First-principles data

compound  symmetry  system  method  remark  energy relative to the ordered Pm structure [meV atom⁻¹]
Zn2SSe  Cmc2_1, #36  -  r2SCAN  -  2.252
InAu2Sb  P21/m  P21/m order with 60% unlike pairs  PBEsol  doubtful  5.049